DFT results

Within LDA+U, FeAs$_3$O$_7$ (space group C222$_1$) (remark: not the ground state) is found to have a net magnetization of 0.34 μB per atom.
Within HSE06, Co$_2$CdMgTe$_4$ (space group I-4m2) is found to have a net magnetization of 0.25 μB per atom.
Co$_3$Mo (space group R-3m) was studied in r²SCAN, where its net magnetization equals 0.39 μB per atom.
Ni$_3$Co$_5$ (space group Cmmm) was studied in SCAN+rVV10 (remark: doubtful: the run may have ended in a false, metastable or unconverged electronic or spin state), where its net magnetization equals 1.40 μB per atom.
FeMnGe (space group Pmmn) (+2.4% (001) biaxial strain) was studied in LDA (VWN), where its net magnetization equals 1.57 μB per atom.
Within r²SCAN, VOF$_2$ (space group C2/c) is found to have a net magnetization of 0.25 μB per atom.
Within r²SCAN, ZrMnSc$_2$O$_6$ (space group R3) (using the Sc$_2$MnTiO$_6$ cell parameters) is found to have a net magnetization of 0.50 μB per atom.
Within CAM-B3LYP, TaNi$_2$LuO$_6$ (space group R3) is found to have a net magnetization of 0.00 μB per atom.
Within PBEsol+SOC, AmOCl (space group P4/nmm) (+1.5% [110] uniaxial strain) is found to have a net magnetization of 1.89 μB per atom.
Within rev-vdW-DF2, Sn$_2$VS$_3$Te$_2$Se (space group Cm) is found to have a net magnetization of 0.11 μB per atom.
Within r²SCAN, Pd$_4$Co$_4$W (space group Cm) is found to have a net magnetization of 0.70 μB per atom.
BiCrTe2 (space group #166) (at 3 GPa) was studied in GGA-PBEsol (remark: doubtful: a reported test of magnetic order or of stability may not show what is said of it), where its net magnetization equals 0.00 μB per atom.
Within PBE+U, Ag2MnGeO5 (space group P4/nmm) is found to have a net magnetization of 0.33 μB per atom.
Within mBJ, NiLaBaSbO$_6$ (space group Cm) is found to have a net magnetization of 0.20 μB per atom.
Sc2FeVO6 (space group R3) (-2.4% biaxial strain in the (0001) plane) was studied in HSE06, where its net magnetization equals 0.70 μB per atom.
Within MGGAC, Co$_3$Fe (space group P4/mmm) is found to have a net magnetization of 2.13 μB per atom.
Ga$_4$Pd$_3$CoSr$_2$ (space group P-4m2) was studied in r²SCAN (remark: doubtful: it relaxed to a cell whose proportions differ from the given one's by over 8%), where its net magnetization equals 0.16 μB per atom.
RbVS2 (space group R-3m) was studied in GGA-PBEsol, where its net magnetization equals 0.50 μB per atom.
Within SCAN+rVV10, Rb3ReH6 (space group Fm-3m) (on the lattice of Cs3ReH6) is found to have a net magnetization of 0.20 μB per atom.
Within r²SCAN+rVV10, Ni$_4$PtPd$_2$Fe (space group Pmmm) (using the FeCo$_2$PtNi$_4$ cell parameters) is found to have a net magnetization of 0.87 μB per atom.
Within HSE06, Fe$_6$TiGe$_4$Si$_2$ (space group P6/mmm) is found to have a net magnetization of 0.02 μB per atom.
SnIrCoMg (space group F-43m) (-1.5% (110) biaxial strain) was studied in GGA-PBEsol, where its net magnetization equals 0.08 μB per atom.
Mg$_6$FeGe$_2$ (space group P-62m) was studied in HSE03 (remark: doubtful: the run may have ended in a false, metastable or unconverged electronic or spin state), where its net magnetization equals 0.24 μB per atom.
Within GGA-PBEsol, CrZrSi$_4$C$_6$ (space group Pmm2) is found to have a net magnetization of 0.02 μB per atom.
Zn$_3$Mn$_2$Zr (space group P4/mmm) was studied in r²SCAN, where its net magnetization equals 0.00 μB per atom.
the uranium palladium carbide U<sub>2</sub>PdC<sub>2</sub> (space group I4/mmm) was studied in HISS, where its net magnetization equals 0.79 μB per atom.
Within SCAN+rVV10, ScMnAsO (space group P4/nmm) (spins up-up-down-down) is found to have a net magnetization of 0.00 μB per atom.
VSb3Se8 (space group R-3m) was studied in HSE06+D3(BJ), where its net magnetization equals 0.17 μB per atom.
RbTiBr3 (space group P63/mmc) (-1.6% biaxial strain in the (11-20) plane) was studied in HSE06 (remark: doubtful: the k-mesh, or the interpolation on it, may be too coarse), where its net magnetization equals 0.20 μB per atom.
Within r²SCAN, FeRbO$_6$I (space group P312) (at 10 GPa) is found to have a net magnetization of 0.22 μB per atom.
Within GGA-PBEsol, GaCoCu$_2$Se$_4$ (space group Fmm2) (magnetic ordering: UUD) is found to have a net magnetization of 0.10 μB per atom.
Within GGA-PBEsol, Sc4Mn2Fe2Si3Ge (space group Pm) (+3% biaxial strain in the (010) plane) is found to have a net magnetization of 0.39 μB per atom.